Calculated properties

| Compound | Space group | Case | Method | Remark | Result |
|---|---|---|---|---|---|
| low-density amorphous InGaZnO4 (5.53 g/cm³) | - | O atom (neighbours Ga at 1.84 Å (which has 4 O), Ga at 1.87 Å (4 O), Zn at 2.00 Å (4 O); 2.7 Å from the defect) at an O vacancy holding one H (charge -1; as H on metal; the missing O was bonded to 1 In, 1 Ga and 1 Zn; nearest metals Zn at 1.8 Å, In at 2.4 Å, Ga at 2.8 Å, In at 2.9 Å and Zn at 3.0 Å) | LAK on r2SCAN geometries | such values missed their lab check; a learned potential made the glass; metals trap two of the electrons, and in HSE06 such forms are almost never as stable as charge +1; includes a lasting rearrangement of the glass | quadrupole coupling C_Q of ¹⁷O 5.70 MHz; field-gradient asymmetry η 0.27 |
| cyclo[CH2CH2CH2CHCH] adsorbed on Si-terminated ZrSi2(021) (axes c < a < b) | - | - | rev-vdW-DF2 | this method missed its lab check on binding energies | harmonic free energy of adsorption at 10 Pa (200 °C) 0.05 eV; harmonic free energy of adsorption at 10 Pa (300 °C) 0.33 eV; harmonic free energy of adsorption at 10 Pa (400 °C) 0.61 eV |
| the Wulff shape of polar orthorhombic (Pca21) ZrO2 | - | polar axis c, with water at a chemical potential of -1.5 eV from a free molecule's energy at 0 K, built from the faces (001), (010), (011), (100), (101), (110), (111) | r2SCAN+rVV10 | not checked against measurements | area share of the (101) faces 5 % |
| reaction intermediate for In–O bond cleavage by F⁻ in InF2(H2O)-OIn(OH)2(H2O) (In2O3 cluster model) in aqueous solution | - | 3 further explicit waters, etchant at 1 mol/L, a path on which the metal first binds the new group; at this point: with the bond whole and a new group other than water on the metal | B3LYP-D4/C-PCM | - | In-O distance (bond to the leaving group) 2.171 Å |
| alpha-Al2O3 | R-3c | rhodium in an interstitial position, net magnetization 0 μB (q = +3), 1 μB (q = +2), metastable geometry for q = +3 | DFT-HSE06 | such values missed their lab check | relaxation energy (charge +3, from the geometry of charge +2) 1.62 eV; Huang Rhys factor (charge +3, from the geometry of charge +2) 20; effective phonon energy (charge +3, along the +3/+2 configuration coordinate) 73 meV; relaxation energy (charge +2, from the geometry of charge +3) 1.71 eV; Huang Rhys factor (charge +2, from the geometry of charge +3) 22; effective phonon energy (charge +2, along the +3/+2 configuration coordinate) 70 meV |
| SrTiO3 perovskite | - | (001) film clamped to the lattice of BaSnO3, space group Ima2, pseudocubic axes a ≤ b | DFT (LDA) | not checked against measurements; omits the quantum motion that keeps real SrTiO3 non-polar | mean polar displacement of Ti along a 0.207 Å; mean polar displacement of Ti along b 0.207 Å; mean polar displacement of Ti along c 0.000 Å |
| amorphous SiO2 with 4.1×10¹⁴ OH/cm² | - | reaction BuPO3H2 → O2P(OH)Bu* + H* (by O-H scission, opening one of the surface's Si-O bonds; BuPO3H2 = butylphosphonic acid), in-plane cell area 1.45 nm², pressure of the gas 10 Pa | transition-state theory on HSE06-D3(BJ)//r2SCAN+rVV10 | r2SCAN+rVV10 missed its lab check on sticking probabilities; an unconfirmed saddle; one patch of a glass that a learned potential made; the slab has a lower form; with estimated vibrations | log10 of the rate constant of the reaction from the adsorbed state in s⁻¹ (250 °C) 7.6 |
| amorphous TiO2 with 4.1×10¹⁴ OH/cm² | - | reaction O-H* + Ru(EtCp)(NC4H4) → O-Ru(EtCp)* + pyrrole (Ru(EtCp)(NC4H4) = (ethylcyclopentadienyl)(pyrrolyl)ruthenium), 1.46 nm² supercell | r2SCAN+rVV10 | one patch of a glass that a learned potential made | length of the new Ru-O bond in the product 2.07 Å |
| amorphous HfO2 with 6.7×10¹⁴ OH/cm² | - | reaction MoO2Cl2 → MoO2Cl* + Cl* at a full inhibitor layer of acetylacetone (enol) (bound by Hacac + OH* → C5H7O2* + H2O; 3.3 per nm²), less one molecule per cell,, 1.19 nm² supercell | r2SCAN+rVV10 | not checked against measurements; one patch of a glass that a learned potential made | reaction energy (from the separated reactants to the adsorbed products) -1.34 eV |
| polar dissociation of an isolated AlH(CF3) molecule to Al(CF3)⁺ and H⁻ by electron impact | - | - | r2SCAN-D4//ωB97X-D3(BJ) | not checked against measurements | thermochemical threshold energy at 0 K 9.85 eV |
| the aqueous cleavage of the Si-Si bond of Si(OH)3-SiH3 (a cluster model of silicon) by OH⁻ | - | 2 further explicit waters, etchant at 1 mol/L, associative path | ωB97M-V/C-PCM//B3LYP-D4 | this method missed its lab check | Gibbs energy barrier at 25 °C (largest rise from the reactants or any minimum reached first) 43.8 kJ/mol; log10 of the Eyring rate per bond in s⁻¹ (25 °C, 1 mol/L of etchant) 5.1 |
| gas-phase reaction Be(OtBu)2 → Be(OH)(OtBu) + Me2C=CH2 | - | - | CCSD(T)//PBE0-D3(BJ) | not checked against measurements | activation enthalpy at 298 K (one step) 263.8 kJ/mol |
| gaseous bis(ethylcyclopentadienyl)ruthenium (Ru(EtCp)2) | - | C atom (bonded to 2 H and 2 C; one of 2 alike), isolated-molecule calculation | PBEsol ΔSCF on r2SCAN+rVV10 geometries | its lab check passed, but lacked some of these elements | core-level C 1s binding energy (from the vacuum level, calibrated to one measured line) 290.47 eV; core-level C 1s binding-energy shift (relative to C bonded to 4 H in gaseous CH4) -0.37 eV |
| amorphous MoO3 surface bearing 4.1 OH groups per square nanometer, a model of the native oxide on Mo metal | - | (cyclopentadienyl)trimethoxohafnium adsorbed, 1.46 nm² supercell | rev-vdW-DF2//r2SCAN+rVV10 | not checked against measurements; includes a rearrangement of the surface; one patch of a glass that a learned potential made | molecular adsorption energy (negative if bound) -1.76 eV |
| In-Ga-O in the amorphous phase (In:Ga at. ratio 1:1) | - | O atom (bonded to 2 In and 1 Ga at 1.89 to 2.21 Å), no defects, quench #2 | r2SCAN with semicore states | such values missed their lab check; a learned potential made the glass | quadrupole coupling C_Q of ¹⁷O 2.87 MHz |
| In-Zn-O in the amorphous phase (In:Zn at. ratio 1:1) | - | In atom (bonded to 5 O at 2.04 to 2.32 Å), no defects, quench #1 | DFT-r2SCAN | such values missed their lab check, which had only other elements; a learned potential made the glass | quadrupole coupling C_Q of ¹¹⁵In -210 MHz; field-gradient asymmetry η 0.67 |
| amorphous phase of In-Ga-Zn-O with 4:2:3 cation stoichiometry | - | O atom (bonded to 1 In and 3 Zn; 3.33 Å from the defect) at interstitial H (charge -1; as a hydroxyl; nearest metals Zn at 2.3 Å, Zn at 2.5 Å, Zn at 2.7 Å, In at 2.7 Å and In at 2.8 Å) | DFT-r2SCAN | such values missed their lab check; a learned potential made the glass; it may ionize in a larger cell; metals trap two of the electrons, and in HSE06 such forms are almost never as stable as charge +1; the sign means little, as η is near 1 | quadrupole coupling C_Q of ¹⁷O 2.82 MHz; field-gradient asymmetry η 0.91 |
| zinc-blende BP | - | tin on the boron site, defect charge +1, carrier-phonon scattering not included | r2SCAN + T-matrix and Boltzmann transport | this method missed its lab check on dopants that give free carriers | lattice thermal conductivity at 300 K (1e17 defects/cm³) 465 W/(m K); lattice thermal conductivity at 300 K (1e18 defects/cm³) 425 W/(m K); lattice thermal conductivity at 300 K (1e19 defects/cm³) 311 W/(m K); lattice thermal conductivity at 300 K (1e20 defects/cm³) 136 W/(m K); lattice thermal conductivity at 300 K (1e21 defects/cm³) 39.0 W/(m K) |
| the gas-phase reaction AlH2(NHMe) → AlH + MeNH2 | - | - | transition-state theory on CCSD(T)//PBE0-D3(BJ) | not checked against measurements | log10 of the high-pressure rate constant in s⁻¹ (200 °C) -17.5; log10 of the high-pressure rate constant in s⁻¹ (300 °C) -12.1; log10 of the high-pressure rate constant in s⁻¹ (400 °C) -8.2 |
| beta-Si3N4 | - | chromium on the silicon site, charge +1, spin 1/2, about Cs symmetry, nucleus: N with 3 Si at 1.72 to 1.74 Å, 3.38 Å from the atom with the most spin, mean of 2 alike | DFT-HSE06 | - | isotropic ¹⁴N hyperfine coupling a -0.44 MHz; axial ¹⁴N hyperfine coupling b (A∥ = a + 2b) -0.45 MHz; quadrupole coupling eQVzz/h of ¹⁴N -2.16 MHz; field-gradient asymmetry η 0.03; net spin on the atom (in its Voronoi cell) -0.009 electrons; net p spin on the atom (in its PAW sphere) -0.007 electrons |
| amorphous phase of In-Ga-Zn-O with 5:1:3 cation stoichiometry | - | O atom (bonded to 2 In and 2 Zn; 3.40 Å from the defect) at an O vacancy (charge +2; the missing O was bonded to 2 In, 1 Ga and 1 Zn; nearest metals In at 2.3 Å, In at 2.3 Å, Zn at 2.5 Å, Ga at 2.9 Å and In at 3.3 Å) | HSE06 on r2SCAN geometries | such values missed their lab check; a learned potential made the glass; the structure isn't a minimum in HSE06; includes a lasting rearrangement of the glass | quadrupole coupling C_Q of ¹⁷O 3.60 MHz |
| reaction [WO2(C6H4O2)(OH)(H2O)]⁻(aq) ⇌ [WO3(C6H4O2)(H2O)]²⁻(aq) + H⁺(aq) | - | ligand, in any protonation state: catecholate | ωB97M-V/SMD//B3LYP-D4 with 12 explicit outer waters plus a DLPNO-CCSD(T) correction found without them | the same calculation in ωB97M-V/SMD missed its lab check; the method's mean absolute error on like measurements is 1.9 log units | pKa at 25 °C 6.6 |
| gas-phase dissociative electron attachment e⁻ + Ni(CO)(PMe3) → Ni(CO)⁻ + PMe3 | - | - | ωB97M-V//ωB97X-D3(BJ) | not checked against measurements | thermochemical threshold energy at 0 K 1.43 eV |
| surface reaction Si3H8(ads) + Br(ads) → SiH3SiH2SiH2(ads) + HBr(ads) on Si-terminated TiSi(210) (lattice parameters b < c < a) | - | - | r2SCAN+rVV10//rev-vdW-DF2 | not checked against measurements; an adsorbate has partly split | reaction energy (each species adsorbed separately) 0.95 eV |